Simulation summary

We ran DFT-HSE06 on the (100) facet of orthorhombic SrAuIn [Pnma, no. 62] (7.7 Å thin film) and found that its average DOS within approximately ±0.2 eV of the Fermi level is 0.591 states/eV per atom.

When the (001) facet of orthorhombic MoPt₂ [Immm, no. 71] (16.5 Å thin film) is calculated with r2SCAN+rVV10, the average DOS within approximately ±0.2 eV of the Fermi level is 0.766 states/eV per atom.

We ran PET-OMat-S (machine-learned potential) on Ag2Zn8Ga [C2/m] and found that its volume per atom is 15.9 Å^3/atom.

When MgYAl [P63/mmc] is calculated with DFT-PBEsol, the volume per atom is 22.3 Å^3/atom.

We ran rMS-RPBEl on the (112̄0) facet of hexagonal CsBr (caesium bromide) [P6₃/mmc, no. 194] (12.4 Å thin film) and found that its electron affinity is 0.88 eV.

When the (101̄1) facet of rhombohedral Pt₂Ag₃ [R3̄m, no. 166] (9.6 Å thin film) is calculated with MS-PBEl, the average DOS within approximately ±0.2 eV of the Fermi level is 0.520 states/eV per atom.

When tetragonal PdCo₂Ge₂ [P4/mbm, no. 127] is calculated with DFT-r2SCAN, the volume per atom is 12.7 Å^3/atom.

When triclinic Sn₆Te₇S₂ [P1, no. 1] is calculated with PET-OMAD-S (machine-learned potential) (remark: doubtful: it includes the strain energy of another functional's geometry), the alloy formation enthalpy from the R3̄m parent compounds Sn₂Te₃ and Sn₂S₃ is 21.43 meV/atom.